Calculated properties

Crystal; Method; Remark; Result
Fddd TiSi2(001) on P6222 NbSi2(0001); r²SCAN+rVV10; -; "interface separation energy 4.91 J m⁻²; shortest interfacial contact distance 2.55 Å; interfacial contact potential -0.47 eV"
Fm-3m ZrO2(111) on P63/mmc MoTe2(0001); r²SCAN+rVV10 with HSE06 band edges; -; "E_v(ZrO2) - E_v(MoTe2) -2.38 eV; E_c(ZrO2) - E_c(MoTe2) 1.41 eV"
largely disordered Ca3Al electrode on a-Al2O3; r2SCAN; a learned potential made the glass; "work function of the separated electrode 2.854 eV; work of separation with slabs frozen at the interface geometry 3.443 J m⁻²"
film of gallium oxide (100) (C2/m) on germanium telluride (100) (Fm-3m); r²SCAN+rVV10; -; "interface separation energy 0.46 J m⁻²; shortest interfacial contact distance 3.16 Å; interfacial dipole shift 0.65 eV"